β-Si3N4 (P6_3/m), Mg_Si–P_Si complex, charge -1, C1 symmetry, local vibrational mode: the 3rd highest of 4 found about its light atoms, in a phonon gap
functional: DFT (r2SCAN)
remark: its lab check passed, but had no case like this; further local modes may be missing
mode frequency (harmonic): 823 cm-1

cleavage of the Ge–Si bond by aqueous HF2⁻ in the GeH(GeH3)2-SiH3 cluster model of SiGe, 3 extra explicit H2O, [etchant] = 1 M, direct route, no adduct
functional: ωB97M-V/SMD//B3LYP-D4
remark: this method missed its lab check; the change with temperature is unreliable; ωB97M-V's barriers for Ge and SiGe are far above those from measured etch rates
Gibbs energy of activation at 80 °C taken as the largest increase from the reactants or any preceding minimum: 187.6 kJ/mol
log₁₀(k_TST/s⁻¹) per bond (80 °C, [etchant] = 1 M): -14.9

zinc-blende GaAs, Te_As defect, q = +1, defect density 1×10²⁰ cm⁻³, without phonon-carrier scattering
functional: r2SCAN + T-matrix and Boltzmann transport
remark: this method missed its lab check on dopants that give free carriers; the defect's scattering is probably a little low
lattice thermal conductivity κL at 200 K: 47.3 W/m·K
lattice thermal conductivity κL at 400 K: 24.6 W/m·K
lattice thermal conductivity κL at 600 K: 16.4 W/m·K

the gas-phase reaction TiCl3(OiPr) → TiCl3 + OiPr
functional: a collision-limit estimate on PBE0-D3(BJ)
remark: not checked against measurements
log10 of an upper bound on the high-pressure rate constant in s⁻¹ at 200 °C: -23.7
log10 of an upper bound on the high-pressure rate constant in s⁻¹ at 300 °C: -16.2
log10 of an upper bound on the high-pressure rate constant in s⁻¹ at 400 °C: -11.0

hexafluorobutadiene adsorbed on amorphous Al2O3 with 7.2 OH per nm², associative (non-dissociative) adsorption at 0.90 nm⁻²
functional: r2SCAN+rVV10
remark: not checked against measurements; one small patch, and a learned potential made the glass; the surface is metastable, as it has a lower form
E_ads (negative for stable adsorption): -0.88 eV

CH3CH(CH3)O on the (110) surface of tungsten
functional: RPBE//rev-vdW-DF2
remark: the same calculation in rev-vdW-DF2 missed its lab check
ΔEf (vs. CH4(g), H2O(g), H2(g)): 1.77 eV

adsorbate-free (010) face of NiSi (Miller indices referred to the Pnma cell with b shortest), reaction Ru(tmm)(CO)3 → Ru(tmm)(CO)2* + CO* (Ru(tmm)(CO)3 = tricarbonyl(trimethylenemethane)ruthenium) at a full inhibitor layer of aniline (bound by aniline → C6H6N* + H*; 2.7 per nm²), less one molecule per cell,, A = 1.13 nm², P = 10 Pa
functional: transition-state theory on rev-vdW-DF2//r2SCAN+rVV10
remark: not checked against measurements; from a constrained structure, not a true saddle; other bonds change too; the product can fall back, so it assumes a further step that takes 1 s; the slab has a lower form; the top may be a constrained point on the way into the layer; with estimated vibrations
log10 of the net rate per site in s⁻¹ at 150 °C, for this reaction in the absence of competing ones: -5.0
log10 of the net rate per site in s⁻¹ at 250 °C, for this reaction in the absence of competing ones: -5.0
log10 of the net rate per site in s⁻¹ at 350 °C, for this reaction in the absence of competing ones: -6.6

substrate-free Hf0.5Zr0.5O2 film with a thickness of 8 cation layers, cut parallel to the (110) plane of the polar Pca21 crystal, polarization along the c axis, alternating Hf/Zr layers, coverage of 1 HCl per 37 Å² on each surface
functional: r2SCAN+rVV10
remark: not checked against measurements
specific surface energy (mean of both faces, relative to the crystal and free HCl at 0 K): 0.75 J/m²
energy with respect to the bulk monoclinic (P21/c) phase and isolated HCl at 0 K: 255.1 meV per cation
E_rel of the parent crystal (reference: bulk monoclinic P21/c): 39.3 meV per cation
integral adsorption energy per HCl, starting from the uncovered film (negative for exothermic uptake): -2.783 eV

hydroxylated monoclinic HfO2(-111) surface (2.3 terminal OH/nm², 2.3 bridging OH/nm²), O atom (bonded to C, and to Hf of the surface) of intact adsorbed HCOOH, surface coverage 0.76 nm⁻²
functional: HSE06 ΔSCF on r2SCAN+rVV10 geometries
remark: its lab check passed, but had no case like this; at best metastable, as a reacted form is lower
O 1s XPS binding energy referred to the vacuum level of the surface before adsorption and calibrated to a single measured peak: 537.85 eV
ΔBE(O 1s) vs. the substrate peak: 2.66 eV

the reaction Ru(cymene)(chd)* → Ru(cyclo[C(C(CH3)2)CHCHC(CH3)CHCH])(chd)* + H* on Ru(0001) precovered with 5.7 NH per nm², 1.59 nm² cell, chd: 1,3-cyclohexadiene, cymene: p-cymene
functional: harmonic transition-state theory on r2SCAN+rVV10//rev-vdW-DF2
remark: the same calculation in rev-vdW-DF2 missed its lab check on clean surfaces' barriers; the barrier may be too high, as the path starts above the reactants' lowest state; may be too fast, as any rise to the separated fragments isn't counted
log10 of the forward rate constant in s⁻¹ at 200 °C: 8.1
log10 of the forward rate constant in s⁻¹ at 300 °C: 8.9
log10 of the forward rate constant in s⁻¹ at 400 °C: 9.5

first transition state in the aqueous cleavage of the Si-N bond of Si(OH)2-NH in the ring Si(OH)2NH(SiH2NH) (a cluster model of silicon nitride) by HF with H3O⁺, 3 further explicit waters, etchant at 1 mol/L, its parts already together, associative path; at this point: Si-F forms and 2 H transfers
functional: ωB97M-V/SMD//B3LYP-D4
Si-N Wiberg bond order (bond to the leaving group): 0.48
charge of the central Si in Knizia's intrinsic atomic orbital scheme: 1.85 e
IAO charge on the leaving N: -0.96 e
Wiberg bond order of the Si–F bond being formed: 0.15

a-In–Ga–Zn–O with cation ratio In:Ga:Zn = 1:1:2, In atom (bonded to 4 O; 3.83 Å from the defect) at interstitial H (charge -1; as a hydroxyl; nearest metals Zn at 2.3 Å, Zn at 2.4 Å, In at 2.5 Å, Zn at 2.8 Å and Zn at 3.1 Å)
functional: DFT (r2SCAN)
remark: such values missed their lab check, which had only other elements; a learned potential made the glass; metals trap two of the electrons, and in HSE06 such forms are almost never as stable as charge +1; the sign means little, as η is near 1
¹¹⁵In nuclear quadrupole coupling constant (C_Q): -320 MHz
EFG asymmetry parameter η: 0.99

Langmuir–Hinshelwood step RhCl(PF3)2* + Zn(C2H5)* → Rh(PF3)2* + Zn(C2H5)Cl* on Rh(111)
functional: rev-vdW-DF2
remark: this method missed its lab check; only an estimate, as no saddle converged; a reactant or product has no intact minimum
Ea relative to separately adsorbed reactants: 0.56 eV

c-In2O3, Ni_In defect, charge 0, spin 1/2, on the In site with 6 O at a mean 2.18 Å, about Ci symmetry, nucleus: In with 6 O at 2.11 to 2.25 Å, 3.79 Å from the atom with the most spin, mean of 2 alike
functional: hybrid DFT (HSE06)
remark: the isotropic part lacks core polarization
¹¹⁵In HFC tensor principal value closest to zero: 21.6 MHz
principal ¹¹⁵In hyperfine coupling constant of intermediate magnitude: 22.0 MHz
¹¹⁵In hyperfine A-tensor eigenvalue with the largest absolute value: 22.4 MHz

the gas-phase dissociative electron attachment e⁻ + Si(OMe) → Si + OCH3⁻
functional: r2SCAN-D4//ωB97X-D3(BJ)
remark: not checked against measurements
thermochemical threshold at 0 K: 2.98 eV

hexagonal AlN (P6_3mc), wurtzite, equibiaxial tensile strain in the (11-20) plane, out-of-plane stress relaxed
functional: DFT (r2SCAN)
relative volume change at 12% biaxial strain: 21.2 %
relative volume change at 14% biaxial strain: 25.4 %
relative volume change at 16% biaxial strain: 29.8 %
relative volume change at 18% biaxial strain: 34.5 %
relative volume change at 20% biaxial strain: 41.0 %

surface decomposition of C2H6* to C2H5* + H* on the Si termination of NbSi2(10-12)
functional: r2SCAN+rVV10//rev-vdW-DF2
remark: not checked against measurements
reaction energy E_rxn, non-interacting separate adsorbates: -0.58 eV

Cu (Fm-3m), As on Cu's site at the top of the slip by 1/2[1-10] on (110)
functional: PBEsol on r2SCAN geometries
remark: not checked against measurements
E_seg at the site nearest the fault plane, negative for binding: -0.398 eV

bare Mo(110) slab, surface Mo atom (bonded to 10 Mo, and to Cl of the adsorbate; level with the adsorbate-free surface's top heavy atom; one of 2 alike) beside reacted AlMe2Cl (split into C2H6Al (on Mo) and Cl (on Mo)), surface coverage 0.89 nm⁻²
functional: r2SCAN+rVV10
remark: other products may be lower
shortest Mo–Mo bond: 2.67 Å
maximum Mo–Mo bond length: 3.15 Å
Mo(surface)-Cl(adsorbate) bond distance: 2.56 Å

InGaZnO4 (amorphous), O atom (bonded to 1 Ga and 2 Zn; 3.90 Å from the defect) at an O vacancy (charge +2; the missing O was bonded to 2 In and 1 Zn; nearest metals Zn at 2.1 Å, In at 2.2 Å, In at 2.4 Å, Ga at 3.1 Å and Ga at 3.4 Å)
functional: HSE06 on r2SCAN geometries
remark: such values missed their lab check; a learned potential made the glass
C_Q (e²qQ/h) of ¹⁷O: -2.96 MHz

amorphous SiBCN containing 8 atomic percent hydrogen (modeled as Si28B24N54C8H10), reaction B-N + HF → B-F + H-N of one molecule with one B-N bond, at one 1.45 Å bond picked for a low transition state and for a low product, with the attacked B bonded to 3 N, and the leaving N to 1 H and 2 B at angles of 104° and 118° to the bond
functional: rev-vdW-DF2 on r2SCAN+rVV10 geometries
remark: the same calculation in r2SCAN+rVV10 missed its lab check on reaction energies; the glass is a bond-switching model; this glass's gap and easiest reactions may be those of defects; the attacked bond doesn't fully break
energy of reaction from the separated gas molecule and glass, negative when energetically favored: -2.54 eV

gas-phase dissociative ionization e⁻ + Mo(NtBu)(NH2)2 → Mo(NH2)2⁺ + NtBu + 2 e⁻
functional: r2SCAN-D4//ωB97X-D3(BJ)
remark: not checked against measurements; a ground state's spin is unsure
thermochemical threshold at 0 K: 11.08 eV

Ti(NMe2)4 adsorbed on bare Ni(111), associative (non-dissociative) adsorption at 1.20 nm⁻²
functional: rev-vdW-DF2
shortest Ti_ads–Ni_surf bond distance: 2.65 Å

TiO2(110) (rutile, initially clean) + 1.7 HF(ads) per nm², 1.15 nm² slab cell
functional: HSE06//r2SCAN+rVV10
remark: a rebuilt layer, which a real surface needn't reach; sensitive to the slab's thickness
ΔV_vac relative to the unmodified surface, referenced to the bulk-like potential in the slab interior: 0.03 eV